Simulation summary

Compound, Space group, Case, Method, Result
Ti2Te, P63/mmc, on the lattice of Pt2Te, r2SCAN+rVV10, density of electronic states g(E) within roughly 0.2 eV on either side of the Fermi level 0.780 states/eV per atom; spin polarisation near the Fermi level -48.91 %; largest local magnetic moment (spin contribution) 0.866 μB
CaAuB, P-6m2, on the lattice of CaIrB, N12, "density of electronic states g(E) within roughly 0.2 eV on either side of the Fermi level 0.581 states/eV per atom; intraband plasma frequency ωp (isotropic average) 6.899 eV; ħω_p,ab 8.242 eV; bare c-axis plasma frequency ωp,c 2.639 eV; ⟨ρλ⟩ (orientational average) 8.585 10⁻¹⁶ Ω m²; resistivity–mean free path product in the basal plane 6.339 10⁻¹⁶ Ω m²"
La2Pt, I4/mcm, -, r2SCAN+rVV10, density of electronic states g(E) within roughly 0.2 eV on either side of the Fermi level 1.030 states/eV per atom
SrTi2C2, I4/mmm, -, HSE06 hybrid DFT, density of electronic states g(E) within roughly 0.2 eV on either side of the Fermi level 0.297 states/eV per atom; single-crystal elastic constant C11 198.5 GPa; single-crystal elastic constant C12 53.06 GPa; single-crystal elastic constant C13 15.78 GPa; single-crystal elastic constant C33 138.3 GPa; single-crystal elastic constant C44 -1.13 GPa
ScTiSnN, P-3m1, -, rev-vdW-DF2, density of electronic states g(E) within roughly 0.2 eV on either side of the Fermi level 0.496 states/eV per atom
Ag5Sn2, P4/mmm, -, DFT (PBEsol), density of electronic states g(E) within roughly 0.2 eV on either side of the Fermi level 0.320 states/eV per atom
Sn2PbSi, P-6m2, -, PBEsol+D3(BJ), density of electronic states g(E) within roughly 0.2 eV on either side of the Fermi level 0.211 states/eV per atom
Mn2N, P63/mmc, +3.6% biaxial strain in the (0001) plane, DFT (PBEsol), density of electronic states g(E) within roughly 0.2 eV on either side of the Fermi level 0.769 states/eV per atom; elastic strain energy 42.96 meV/atom; ⟨σ∥⟩ (tension positive) 21.42 GPa
Zr3Pb, Cmcm, -, r2SCAN meta-GGA, density of electronic states g(E) within roughly 0.2 eV on either side of the Fermi level 0.726 states/eV per atom; VRH shear modulus G 36.01 GPa; E_VRH 96.62 GPa; Poisson's ratio (Voigt–Reuss–Hill average) 0.342; longitudinal sound speed in the polycrystalline material 4.139 km s⁻¹; shear sound speed (polycrystalline) 2.030 km s⁻¹
Ti3Ir2Ga3, P-62m, -, r2SCAN+rVV10, density of electronic states g(E) within roughly 0.2 eV on either side of the Fermi level 0.316 states/eV per atom
Co2HfSi2, I4/mmm, -0.75% biaxial strain in the (100) plane, r2SCAN meta-GGA, density of electronic states g(E) within roughly 0.2 eV on either side of the Fermi level 0.434 states/eV per atom; elastic strain energy 1.807 meV/atom; ⟨σ∥⟩ (tension positive) -2.951 GPa
CdRh2In, Fm-3m, -, HISS, density of electronic states g(E) within roughly 0.2 eV on either side of the Fermi level 0.271 states/eV per atom; mean magnitude of the group velocity on the Fermi surface 8.253 10⁵ m/s